Calculated properties

r²SCAN+DMFT at 600 K with a fixed double counting gives orthorhombic Fe3Al2B2 in #65 a magnetic ions' share of the states at the poorer edge of the gap by DMFT, taken as 0 if there is no gap or a wide band sets it of 0.00 % and a mean lasting moment of the Fe atoms by DMFT of 0.54 μB.
PBEsol+DMFT at 600 K with a fixed double counting predicts that monoclinic VCo3Pd2 in #12 (double counting: fixed, bands: pbesol, kelvin: 600) has a magnetic ions' share of the states at the poorer edge of the gap by DMFT, taken as 0 if there is no gap or a wide band sets it of 0.00 %.